Computed values

## BaSrTe2 (R-3m)
PET-OMat-S (machine-learned potential) results
E_f: -1.8 eV/atom

## Nb6AlSn (Pm-3)
OFR2 results
E_f: -0.2 eV/atom

## MgPtAu6 (C2/m), neutral Au-on-Pt antisite, 32-atom cell, from the pure elements
PET-MAD-S 1.6 (machine-learned potential) results
formation energy: 0.3 eV

## ordered Cd0.25Hg0.75S0.5Te0.5 (R3m), neutral antisite mercury on the cadmium sublattice (Hg_Cd), 32-atom supercell, referenced to the pure elements
DFT-HSE06 results
remark: doubtful: it includes the strain energy of another functional's geometry
formation energy: 0.6 eV

## CaInO2Cl (C2/m), (100) facet, film thickness 5.4 Å
DFT-r2SCAN results
ionization potential (IP): 6.9 eV

## Zr6N5O (C2/m)
DFT-PBEsol results
atomic volume: 12 Å3/atom

## OsTlOCl4, phosphorus at the oxygen position (P_O) in a sheet, 1/4 substitution
DFT-HSE06 results
electronic density of states near the Fermi level (within about 0.4 eV): 0.332 states/eV per atom

## AlNbCN (P3m1)
DFT-PBEsol results
atomic volume: 12 Å3/atom

## MgCd2Zn4S7 (Cm), chlorine at the sulfur position (Cl_S) (site 6 of 7), 1/14 substitution
DFT-r2SCAN results
lattice parameter a: 28.47 Å
b-axis lattice constant: 3.883 Å
c: 5.633 Å
average distance from the impurity site to the 4 nearest atoms: 2.667 Å
per-atom volume change ΔV/V_0: 1.387 %

## Sc2FeAg (P4/mmm), (110) facet, film thickness 8.8 Å
DFT-HSE06 results
remark: doubtful: it includes the strain energy of another functional's geometry
surface energy per unit area: 1.8 J m-2

## AuNiSb (F-43m), (110) facet, film thickness 4.2 Å
DFT-HSE06 results
work function: 4.7 eV

## ordered PtSe1.5Te0.5 (P3m1)
r²SCAN+D3(BJ) results
electronic density of states near the Fermi level (within about 0.4 eV): 0.281 states/eV per atom